Simulation summary

r²SCAN run on GaLu6La2 in I4/mmm, no. 139 (remark: the magnetic order is undecided) finished: magnetization M = 0.0 μ_B/atom
r2SCAN+rVV10 run on Zn3Au2 in Cmcm, no. 63, (010) surface plane finished: specific surface energy = 0.9 J/m2